Simulation summary

At the DFT-HSE06 level, the P21/c monoclinic phase of ZrO2 with Ge dopants occupying 6.25% of cation sites (zero pressure, one Zr30Ge2O64 SQS) (remark: not checked against measurements) shows a minimum pseudocubic lattice parameter of 5.132 Å, an intermediate edge length of the pseudocubic cell of 5.145 Å and a longest edge of the pseudocubic cell of 5.354 Å.
According to DFT-HSE06, an In dangling bond (backed by two As and one O) with added OH near the interface of HfO2 on In-terminated InAs(001) (0.2 Å into InAs from interface 1 (cation-terminated top (001) face of InAs, in contact with HfO2)) (remark: one site in one model; shallow levels aren't counted; a lower structure may be missing; the passivant also bonds to other atoms; a nearby site is lower; a lower state of another sort isn't counted) has a thermodynamically stable charge state for all Fermi levels in the InAs gap of 0.00 e.
According to PBE0-D3(BJ) on r²SCAN+rVV10 geometries, one Ar atom in amorphous SiOCN with 11% H (modelled as Si40O40N18C10H14) (remark: not checked against measurements; the glass is a bond-switching model) has an energy of solution at the energetically preferred site (w.r.t. the free gas, negative means bound, median of 5 model cells) of -0.27 eV.
According to optB88-vdW//rev-vdW-DF2, the reaction cyclo[C(C)CHCHC(CC)CHCH]* → CHCHC(CC)CHCHCC* on Ru(0001) (remark: not checked against measurements) has an energy of reaction with all species adsorbed separately of 0.67 eV.
At the transition-state theory on HSE06-D3(BJ)//r²SCAN+rVV10 level, the reaction Ge2H6(g) + H* → GeH3* + GeH4(g) (exchange with a surface group; the molecule's Ge atom gives one of its own H atoms to the leaving group, and takes the surface's) at a surface Ge atom next to Si on H-covered Si(001)-2×1 (2.36 nm² cell) (remark: not checked against measurements) shows a log10 r (r in s⁻¹ per free site), from the gas phase at 1 Torr and 400 °C of -5.7, a log10 r (r in s⁻¹ per free site), from the gas phase at 1 Torr and 600 °C of -3.6, a log10 r (r in s⁻¹ per free site), from the gas phase at 1 Torr and 800 °C of -2.2, a log10 r (r in s⁻¹ per free site), from the gas phase at 1 Torr and 1000 °C of -1.3, a log10 of the rate constant in s⁻¹ from the adsorbed state at 400 °C of 1.5 and a log10 of the rate constant in s⁻¹ from the adsorbed state at 600 °C of 4.4.
At the r²SCAN+rVV10 level, one NH3 molecule in amorphous SiO2 (densified) (saddle-point configuration at one amorphous cell's Si11O11 ring bottleneck, nearest atom 2.13 Å from the center in the gas-free matrix, minimum penetrant–matrix distance H–O 1.93 Å) (remark: the glass is a bond-switching model; a lower path may be missing) shows a harmonic vibrational frequency of the guest's 7th highest mode with the glass atoms frozen of 610 cm-1, a harmonic vibrational frequency of the guest's 8th highest mode with the glass atoms frozen of 440 cm-1, a harmonic vibrational frequency of the guest's 9th highest mode with the glass atoms frozen of 370 cm-1, a harmonic vibrational frequency of the guest's 10th highest mode with the glass atoms frozen of 290 cm-1 and a harmonic vibrational frequency of the guest's 11th highest mode with the glass atoms frozen of 220 cm-1.
At the PBE0-D3(BJ)//ωB97X-D3(BJ) level, gaseous RuI2(CO)4 (name: tetracarbonyldiiodoruthenium) (remark: not checked against measurements) shows an ionization energy without geometry relaxation of 8.29 eV, an IE_ad (rearranged cation structure) of 7.98 eV and an adiabatic electron affinity (optimised anion fragmented but still loosely held together) of 1.72 eV.
At the transition-state theory on r²SCAN+rVV10 (no better than guessing on published processes) level, the initial uptake of tetrakis(dimethylamido)zirconium with no inhibitor on bare Cu(111) versus methylated amorphous SiO2 (a model of SiOCH), with 2.8 Si-CH3 and 1.4 OH per nm² (precursor at 10 Pa) (remark: this method missed its lab check on sticking probabilities; first steps on ideal surfaces, not a film's selectivity; one patch of a glass that a learned potential made; the slab may have a lower form; this approach missed its lab check on selectivity; uptake on Cu(111) may be too high; uptake on SiOCH may be too high) shows a log10 of the uptake rate ratio of Cu(111) to SiOCH at 150 °C of 0.0, a log10 of the uptake rate ratio of Cu(111) to SiOCH at 250 °C of 0.0 and a log10 of the uptake rate ratio of Cu(111) to SiOCH at 350 °C of 0.0.
According to DFT-HSE06, H interstitial near the m-HfO2(001)/a-SiO2 interface (host a-SiO2, depth from interface 2: 0.5 Å, bonded neighbors: 1 O at q = +1, 2 Hf at q = -1) (remark: one site in one model; the H stays a proton, with its electrons on the stack's own atoms; this method missed its lab check) has an effective correlation energy U_eff at charge state 0 of -1.67 eV.
At the LAK on r²SCAN geometries level, an In atom (bonded to 5 O; 3.00 Å from the defect) at interstitial H (charge -1; as H on metal; nearest metals Ga at 1.5 Å, In at 3.0 Å, Ga at 3.2 Å, Ga at 3.4 Å and Ga at 3.5 Å) in amorphous InGaZnO4 of low density (4.75 g/cm³) (remark: such values missed their lab check, which had only other elements; a learned potential made the glass; usually not the lowest form at this charge) shows a QCC C_Q for In-115 of 225 MHz.
At the RPBE on rescaled r²SCAN geometries level, one hydrogen atom introduced into the amorphous TaN structure (in one cell, at the highest saddle of the easiest endless path, with nearby atoms Ta 1.73, Ta 1.80, N 1.88 Å away, without zero-point energy) (remark: not checked against measurements; for H in metallic glasses such barriers are mostly above the measured ones; a learned potential made the glass) shows an activation energy for permeation per atom relative to H2 gas of 0.95 eV and an activation energy for diffusion of 1.06 eV.
According to harmonic transition-state theory on RPBE//rev-vdW-DF2, the reaction CH2CC(a) → CHCC(a) + H(a) on δ-Ni2Si(100), Ni termination, b < a < c axis convention has a log10 of the forward rate constant in s⁻¹ at 200 °C of 4.7, a log10 of the forward rate constant in s⁻¹ at 300 °C of 6.2, a log10 of the forward rate constant in s⁻¹ at 400 °C of 7.3 and a common logarithm of the rate constant of the back reaction in s⁻¹ per site, at 300 °C and unit coverages of 8.8.
At the r²SCAN + T-matrix and Boltzmann transport level, chlorine in an interstitial position in C in Fd-3m (charge state -1, free-carrier scattering neglected) (remark: this method missed its lab check on dopants that give free carriers) shows a critical defect density n_c for a 10% loss of lattice thermal conductivity (LTC) at 300 K of 1.5e+18 cm^-3 and a critical defect density n_c for a 50% loss of lattice thermal conductivity (LTC) at 300 K of 2e+19 cm^-3.
At the rev-vdW-DF2 level, Al(N(CH3)2)3/Al3Ta(110) (Al-terminated) shows a minimum adsorbate–surface Al–Ta distance of 2.88 Å, a shortest bond from adsorbate Al to surface Al of 2.88 Å, a minimum adsorbate–surface N–Al distance of 2.01 Å, a longest intra-adsorbate Al-N bond length of 2.04 Å and a longest intra-adsorbate C-N bond length of 1.48 Å.
According to ωB97X-D3(BJ), gaseous XeF3 (name: xenon trifluoride) has an energy of zero-point vibrations of 0.117 eV.
According to rev-vdW-DF2, cluster of 4 Au atoms on freestanding single-layer MoS2 with one S vacancy per 16 top-layer S sites (most stable configuration found, no reaction with the surface) (remark: the same calculation in r2SCAN+rVV10 missed its lab check) has a formation energy per atom relative to the bulk metal of 0.91 eV and a binding energy per atom relative to free atoms (positive = bound) of 2.46 eV.